First-principles data

1. RuO2 in C2/m: HSE06 computed band gap 0.00 eV [measured: RuO2 (phase not stated): band gap 0 eV (metallic, no gap)]
2. Ir1 Li2 Mg1 in P-43m, cubic, Mn substituting for Mg (Mn_Mg) (next to 4 Ir, 4 Li and 6 Mg), 1 in 8: PBEsol density of states within about 0.4 eV of the Fermi level 0.391 states/eV per atom, spin polarisation near the Fermi level 12.56 %, net spin moment of the cell 3.623 μB, largest spin moment on one atom 3.235 μB
3. Bi1 Ga1 Sb1 Ti3 Zr3 in P-6, hexagonal: rSCAN volume 20.3 Å³ per atom
4. C1 Se5 Y6 in C2/m, monoclinic: HSE06 density of states within about 0.4 eV of the Fermi level 0.348 states/eV per atom
5. AlB2-type MnB2, Cu substituting for Mn (Cu_Mn), 1 in 8: r2SCAN lattice constant a 3.011 Å, lattice constant c 3.060 Å, mean distance from the doped site to its 12 nearest neighbours 2.317 Å, change in volume per atom 1.363 %
6. Cd2STe in Pmn21, (100) surface, 6.5 Å film: BLYP+D3 ionization potential 5.24 eV
7. Na1 Rb1 S2 Zn1 in C2/c, monoclinic: HSE06 computed band gap 3.41 eV
8. Ag2 Au3 In1 in P2/m, monoclinic: HSE06 (remark: doubtful: it includes the strain energy of another functional's geometry) energy of formation -0.10 eV per atom
9. S1 Se3 Sn1 Ti1, neutral Sn on the Se site (Sn_Se) (site 4 of 6) in a sheet, 36-atom cell: HSE06 (remark: doubtful) work function 5.30 eV
10. As5 Be8 P1 Rb2 in P2/m, monoclinic: HLE17 mean electron mass 0.36 electron masses
11. Sr2Ag3Zn in Fmmm, Ga substituting for Zn, 1 in 6: r2SCAN+SOC density of states within about 0.4 eV of the Fermi level 0.514 states/eV per atom
12. Ba1 La2 Mg1 O5 in Immm, orthorhombic: optPBE-vdW energy of formation -3.33 eV per atom
13. Ge1 Ni8 in I4/mmm, tetragonal, Fe substituting for Ni (Fe_Ni) (next to 1 Ge and 11 Ni), 1 in 24: r2SCAN+rVV10 density of states within about 0.4 eV of the Fermi level 0.993 states/eV per atom, spin polarisation near the Fermi level -56.87 %, net spin moment of the cell 14.13 μB, largest spin moment on one atom 3.100 μB
14. Pt3SeS5, Sb substituting for Pt (next to 6 S) in a sheet, 1 in 9: vdW-DF2 net spin moment of the cell 1 μB, largest spin moment on one atom 0.101 μB
15. Mn8 Si1 in I4/mmm, tetragonal: PBEsol lattice constant a 7.365 Å, lattice constant c 3.480 Å, density 8.226 g/cm³, mean distance to the nearest neighbour 2.377 Å, shortest distance between two atoms 2.344 Å
16. C1 Sb2 Ti6 (111) in Fm-3m, cubic, 9.6 Å film: r2SCAN density of states within about 0.2 eV of the Fermi level 1.098 states/eV per atom
17. Al2 O6 Sn1 Zn1 in R3, rhombohedral, neutral Al vacancy defect (Vac_Al) (site 1 of 2), 40-atom cell: r2SCAN net spin moment of the cell 3 μB, largest spin moment on one atom 0.484 μB
18. Mo1 Nb1 S8 V2 in Imm2, orthorhombic, Cd substituting for vanadium (Cd_V), 1 in 4: rVV10 lattice constant a 3.315 Å, lattice constant b 24.34 Å, lattice constant c 5.745 Å, mean distance from the doped site to its 6 nearest neighbours 2.615 Å, change in volume per atom 3.656 %
19. Ge1 Rh2 Si1 Sr1 in I4mm, tetragonal, Pb substituting for Ge (Pb_Ge), 1 in 5: r2SCAN substitution energy 1.26 eV
20. Co2 Fe7 (10-10) in P-3m1, trigonal, 6.9 Å film: HSE03 work function 4.17 eV
21. Cd3 Se4 Zn1 in Amm2, orthorhombic, neutral Se vacancy defect (Vac_Se) (next to 2 Cd and 2 Zn), 32-atom cell, from the pure elements: PET-OMat-S (machine-learned potential) defect formation energy 2.72 eV
22. Se3 Sn2 (010) in Pnma, orthorhombic, 4.0 Å film: PBEsol electron affinity 3.96 eV
23. Bi1 Ga1 Zn1 (110) in F-43m, cubic, 4.6 Å film: HISS+SOC computed band gap 0.00 eV
24. Si2 Ti3 in P4/mbm, tetragonal: SOGGA density of states within about 0.4 eV of the Fermi level 0.769 states/eV per atom
25. Au1 Ni1 Pd2 (110) in P4/mmm, tetragonal, 3.9 Å film: r2SCAN+rVV10 (remark: doubtful: the run may have ended in a false, metastable or unconverged electronic or spin state) net moment 0.42 μB per atom
26. Hf4 Mg1 N5 (001) in I4/m, tetragonal, 8.9 Å film: HSE12s computed band gap 0.00 eV
27. Ti5V3Al2N6 in P3m1, Mn substituting for V (site 1 of 3), 16.7% Mn: r2SCAN+rVV10 (remark: doubtful) spin polarisation near the Fermi level 8.93 %, net spin moment of the cell 4.317 μB, largest spin moment on one atom 3.824 μB
28. In4 N1 P3 (11-20) in P3m1, trigonal, 4.0 Å film: PBEsol+D3 (remark: doubtful: it includes the strain energy of another functional's geometry) surface energy 0.63 J/m²
29. FrCu3S2 in P-3m1, neutral Fr vacancy, 36-atom cell: HSE06 computed widest gap near the Fermi level 2.998 eV
30. Sr2Pd4GeAs3 in C222, Ba substituting for Sr, 1 in 6: PET-OMat-S (machine-learned potential) substitution energy 0.14 eV
31. Ge3 Si2 Sn1 in Cc, monoclinic, neutral Sn vacancy defect (Vac_Sn), 36-atom cell, from the pure elements: r2SCAN (remark: doubtful) defect formation energy 2.85 eV
32. Zr3TiS8, sheet: PBEsol electron affinity 5.65 eV